First-principles data

gas-phase dissociation Al(tBu)Cl2⁺ → AlCl2 + tBu⁺ by ωB97M-V//ωB97X-D3(BJ) (remark: not checked against measurements) -> dissociation energy at 0 K 1.04 eV